Simulation summary

## MnFe4Pt2Ni3 (Pm), +0.5% uniaxial strain along [010]
MACE-MPA-0 (machine-learned potential) results
mean atomic volume: 12.8 Å³ per atom

## Hg2ZnTe3 (C2)
DFT (PBEsol) results
remark: doubtful
hole effective mass (harmonic mean over directions): 0.497 mₑ

## Sc$_3$InAlN$_5$ (R3m, rhombohedral)
DFT (r2SCAN) results
mean atomic volume: 11.1 Å³ per atom

## ordered Sn$_{0.3}$Ge$_{0.3}$Si$_{0.4}$ (Imm2, orthorhombic), (100)-plane biaxial strain: +1.2%
PET-OMAD-S (machine-learned potential) results
mean atomic volume: 25.2 Å³ per atom

## Li$_4$AuCuSb$_2$ (R3m, rhombohedral), +3% biaxial strain in (0001), no Poisson relaxation
DFT (PBEsol) results
total energy per atom referenced to zero strain: 13.06 meV atom⁻¹
mean in-plane stress (negative in compression): 3.991 GPa

## yttrium monoaluminate (Pm$\bar{3}$m, cubic), at the lattice parameters of LaAlO$_3$
DFT (PBE) results
nearest-neighbor distance averaged over all atoms: 2.063 Å
average of the 12 shortest interatomic distances from the Y site: 2.695 Å

## ordered Al$_{0.5}$Ga$_{0.5}$N (R$\bar{3}$m, rhombohedral)
revPBE results
mean atomic volume: 9.3 Å³ per atom

## SrCaPb$_2$O$_6$ (Imm2, orthorhombic)
SevenNet-l3i5 (machine-learned potential) results
mean atomic volume: 15.0 Å³ per atom

## ordered Sc$_{0.5}$Ga$_{0.5}$N (R$\bar{3}$m, rhombohedral), +1% biaxial strain in (0001), no Poisson relaxation
DFT (PBEsol) results
nearest-neighbor distance averaged over all atoms: 2.177 Å
d$_{min}$(Sc–first shell): 2.213 Å
maximum first-shell bond length around scandium: 2.213 Å

## In3BN4 (Pm)
GFN1-xTB (tight binding) results
lowest zone-center optical phonon frequency (negative if imaginary): -463.5 cm⁻¹

## ordered GeS$_{0.5}$Se$_{0.5}$ (Cc, monoclinic)
PW91 results
conduction-band effective mass: 0.25 mₑ

## KMnMo2O8 (C2/m)
PBE+U results
formation enthalpy: -2.12 eV atom⁻¹

## GeSi7 (Pm), +4.5% shear strain between [010] and [100]
DFT (r2SCAN) results
calculated smallest valence-to-conduction band gap at the same k-point: 0.522 eV

## ordered Cd$_{0.5}$Zn$_{0.5}$O (P3m1, trigonal), at the lattice parameters of HgZnO$_2$
DFT (PBEsol) results
lowest zone-center optical phonon frequency (negative if imaginary): 69.37 cm⁻¹

## Hf$_2$TiC$_2$N (P$\bar{3}$m1, trigonal)
MACE-MPA-0 (machine-learned potential) results
formation enthalpy: -1.26 eV atom⁻¹

## InGaScAlSe$_6$ (Cm, monoclinic)
DFT (r2SCAN) results
calculated smallest valence-to-conduction band gap at the same k-point: 1.003 eV

## T1-phase sodium metaniobate (Cmcm, orthorhombic), (001)-plane biaxial strain: -3%
SevenNet-0 (machine-learned potential) results
total energy per atom referenced to zero strain: 17.53 meV atom⁻¹
mean in-plane stress (negative in compression): -7.722 GPa

## LuYAl2O6 (P-3m1)
SevenNet-0 (machine-learned potential) results
lowest zone-center optical phonon frequency (negative if imaginary): 93.33 cm⁻¹

## NdCo3In6 (Pmmn)
DFT (PBE) results
formation enthalpy: -0.14 eV atom⁻¹

## Si$_2$GeC (Cm, monoclinic), ε_[010] = +2%, uniaxial
DFT (PBEsol) results
maximum first-shell bond length around carbon: 2.050 Å
mean transverse strain ε$_{trans}$: -0.634 %

## PbSbAsO$_6$ (P$\bar{3}$1c, trigonal), (0001)-plane biaxial strain: +2.4%
DFT (PBEsol) results
remark: doubtful
total energy per atom referenced to zero strain: 13.74 meV atom⁻¹

## AgAuO (Cmme, orthorhombic)
DFT (PBEsol) results
calculated band gap: 0.39 eV

## PbIn$_2$O$_4$ (Ama2, orthorhombic)
DFT (r2SCAN) results
maximum first-shell bond length around indium: 2.090 Å

## CaI2 (Pnnm), +1.6% uniaxial strain along [010], other dimensions held
DFT-LDA results
calculated smallest valence-to-conduction band gap at the same k-point: 3.111 eV

## Sc$_2$TaNbSe$_6$ (R3, rhombohedral)
PET-OMAD-S (machine-learned potential) results
mean atomic volume: 21.6 Å³ per atom

## CdPtCl$_6$ (R$\bar{3}$m, rhombohedral)
rev-vdW-DF2 results
mean atomic volume: 28.8 Å³ per atom

## Ru$_4$NiSi$_{10}$ (I4/m, tetragonal)
LDA (VWN) results
calculated band gap: 0.00 eV

## NbVP2 (Imm2)
DFT (PBE) results
Fermi velocity averaged over the Fermi surface: 2.459 10⁵ m/s

## InGaScAlO$_6$ (Cm, monoclinic), (001)-plane biaxial strain: -0.75%
DFT (PBE) results
remark: doubtful
hole effective mass (harmonic mean over directions): 4.808 mₑ

## CsCrS$_2$ (R$\bar{3}$m, rhombohedral)
DFT (PBEsol) results
mean atomic volume: 22.0 Å³ per atom

## Cd$_4$N (Pm$\bar{3}$m, cubic)
DFT (PBEsol) results
calculated band gap: 0.00 eV

## magnesium germanium nitride (P3m1, trigonal), (0001)-plane biaxial strain: -1%
DFT (PBEsol) results
mean atomic volume: 11.8 Å³ per atom